Simulation summary

| Formula | Space group | Case | Theory | Electrical resistivity at 300 K [micro-ohm cm] |
|---|---|---|---|---|
| Zr3C2 | R-3m | on the lattice of Ta3C2 | DFT (PBEsol) | 17.7 |
| Ca2PdSn3 | Cm, #8 | - | r2SCAN meta-GGA | 59.4 |
| Ba2ZnCu | P4/mmm, #123 | at the lattice parameters of Ba2AuCu | DFT (PBEsol) | 51.3 |
| Sr2Ni3P4 | P-4m2 | on the lattice of Ca2Ni3P4 | DFT (PBEsol) | 23.0 |
| TiMoNi | Fmmm, #69 | - | r2SCAN meta-GGA | 50.8 |
| Sc2SnC | R-3m, #166 | - | DFT (PBEsol) | 22.5 |
| YTi3 | P6_3/mmc, #194 | - | DFT (PBEsol) | 71.6 |
| Zr2InN | R3m, #160 | - | DFT (PBEsol) | 29.6 |
| Y4AuZn2Al | R-3m, #166 | - | r2SCAN meta-GGA | 46.1 |
| RuZn2 | P4/mmm | - | r2SCAN meta-GGA | 16.8 |
| ScHfSnN | P-6m2 | - | DFT (PBEsol) | 20.0 |
| ScIr3Al2 | P4/mmm, #123 | - | DFT (PBEsol) | 8.5 |
| VW2N3 | Cm | on the lattice of TaW2N3 | DFT (PBEsol) | 24.2 |
| InTi2Mo | P4/mmm | - | r2SCAN meta-GGA | 37.2 |
| BaCa2Al | P4/mmm, #123 | at the lattice parameters of BaCa2Mg | DFT (PBEsol) | 64.7 |
| Ti6Ga2As | P-62m, #189 | - | DFT (PBEsol) | 49.7 |